DFT results

With r2SCAN+rVV10, we obtain for KLi9Ba17Sc9Ge12Si6 (Pmm2) a mean atomic volume of 28 Å³ per atom.
With r2SCAN+D4, we obtain for ZnTa2F12 (R-3) a mean atomic volume of 14 Å³ per atom.
With vdW-DF-cx, we obtain for NbSiSb (P4/nmm) a mean atomic volume of 18 Å³ per atom.
Calculations on Ag5Pd2In5(SO4)12 (P2/m) with HSE yield a mean atomic volume of 14 Å³ per atom.
Calculations on Zr5In7Ga5Sn3 (F222) with r²SCAN yield a mean atomic volume of 21 Å³ per atom.
Calculations on Zr9N10 (P63/mmc) with r²SCAN yield a mean atomic volume of 12 Å³ per atom.
With r²SCAN, we obtain for Y4Zr5W2C8 (C2/m) a mean atomic volume of 15 Å³ per atom.
Calculations on Li3AlHfO5 (Cm) with r²SCAN yield a mean atomic volume of 9 Å³ per atom.
With r²SCAN, we obtain for SrLuGaSiO6 (P21/c) a mean atomic volume of 13 Å³ per atom.
With r²SCAN, we obtain for CaCo7Si3 (P4/nmm) a mean atomic volume of 13 Å³ per atom.
Calculations on Mo9Zn7Al20 (C2/m) with OFR2 yield a mean atomic volume of 15 Å³ per atom.
With r²SCAN, we obtain for YB6 (Pm-3m) a mean atomic volume of 10 Å³ per atom.
Calculations on LiSn2O3(OH)3 (Pmn21) with r2SCAN+rVV10 yield a mean atomic volume of 9 Å³ per atom.
With HSEsol, we obtain for ThCd16Ge15As32 (P-4) a mean atomic volume of 25 Å³ per atom.
Calculations on YPd5Bi2 (I4/mmm) with r²SCAN yield a mean atomic volume of 22 Å³ per atom.
With r²SCAN, we obtain for MgNb3O6 (P-62m) a mean atomic volume of 12 Å³ per atom.
With r²SCAN, we obtain for NdPdGa (Pnma) a mean atomic volume of 21 Å³ per atom.
With r²SCAN, we obtain for BaReSbO7 (R-3) a mean atomic volume of 16 Å³ per atom.
With r²SCAN, we obtain for Ru2TiAl (Pmma) a mean atomic volume of 14 Å³ per atom.
Calculations on Tb4O4(O2)Cl2 (C2/m) with HSE yield a mean atomic volume of 17 Å³ per atom.
With r²SCAN, we obtain for TlCd2O2(BO3) (C2/m) a mean atomic volume of 13 Å³ per atom.
With r²SCAN, we obtain for Sc2Rh3Pb2 (P4/mmm) a mean atomic volume of 20 Å³ per atom.
Calculations on SrIr4PbGe2Si2 (P4/mmm) with r²SCAN yield a mean atomic volume of 18 Å³ per atom.
Calculations on BaAl2Ir2O7 (P63/m) with HSE yield a mean atomic volume of 13 Å³ per atom.